{"formula": "Cd₄S₃Se", "sg": "Pmm2", "case": "-0.8% isotropic strain within the (001) plane", "xc": "PBE", "longest Cd bond length in the first coordination shell [Å]": 2.663, "strain perpendicular to the (001) plane [%]": 1.113}